Tl$_{3}$SbSe$_{3}$ [R3m, #160]; a fit to the RPA's screening (on r2SCAN's bands); inverse range of the screening 1.16 Å⁻¹
barium cadmium zinc phosphide Ba$_{4}$CdZnP$_{4}$ [Cm, #8]; a fit to the RPA's screening (on r2SCAN's bands); inverse range of the screening 1.19 Å⁻¹
Cs$_{2}$LiSbBr$_{6}$ [Fm-3m, #225]; a fit to the RPA's screening (on r2SCAN's bands); inverse range of the screening 1.16 Å⁻¹
lithium beryllium hydride Li$_{2}$BeH$_{4}$ [I-42d, #122]; a fit to the RPA's screening (on r2SCAN's bands); inverse range of the screening 1.18 Å⁻¹